Within detailed balance with unit sticking on rev-vdW-DF2, cyclo[CH(CH2CH3)CH2CH2CH2CH2] adsorbed on Al-terminated Ni2Al3(10-11) (remark: this method missed its lab check on binding energies) is found to have a log10 of the desorption rate constant in s⁻¹ (200 °C) of 10.7, a log10 of the desorption rate constant in s⁻¹ (300 °C) of 11.7 and a log10 of the desorption rate constant in s⁻¹ (400 °C) of 12.3.